formula, system, theory, remark, share of the named motion in the band [%]
(0001) face of beta-Si3N4 carrying 6.0 NH2 sites and 6.0 NH sites per nm², "band of the wag of NH2 bonded to two Si (one mode per cell) at the reacting site after the step N-MoF5* + N2H4 → N-MoF4(NHNH2)* + HF (earlier: MoF6 binds at N-H and loses F as HF; one surface proton had also moved), 1.5 nm² cell", r2SCAN+rVV10, the product may have lower forms, 70